Calculated properties

CsKCd2P2 (space group P-3m1), neutral Cs vacancy, 24-atom cell, from the pure elements | DFT-PBEsol (remark: doubtful) | E$_{form}$ 1.86 eV
BaCuGe$_3$ (space group I4mm, tetragonal), (100) facet, 4.5 Å film | PBEsol+SOC | E$_{vac}$ − E$_F$ 3.63 eV
Li$_5$AlS$_4$ (space group P2$_1$/m, monoclinic), substitutional Mg impurity at the Al site, 1 in 4 | DFT-r2SCAN | a-axis lattice constant 6.163 Å | cell length b 7.889 Å | unit cell dimension c 6.869 Å | average bond length at the dopant site (4 nearest neighbors) 2.419 Å | relative change in volume per atom 0.317 %
FeCo2Pt (space group I-4m2), (100) surface, 5.4 Å film | DFT-PBEsol | specific surface energy 2.74 J m⁻²